DFT results

Q: What does MACE-MPA-0+D3(BJ) (machine-learned potential) give for ordered BeCd0.5Hg0.5Te2 [I-4, No. 82]?
A: The lowest ω_opt(Γ) (< 0 if imaginary) is 38.53 1/cm.

Task: estimate the HSE06 result for GaAgBa2 [R3m, No. 160].
Answer: near-Fermi-level density of states (DOS, window half-width ≈ 0.2 eV) 0.500 states/eV per atom

Task: estimate the r²SCAN+rVV10 result for WGe2 [I4/mmm, No. 139].
Answer: volume per atom 15.0 Å³/atom

Q: What does PBEsol give for ordered In0.875Al0.125 [P-6m2, No. 187]?
A: The volume per atom is 24.7 Å³/atom.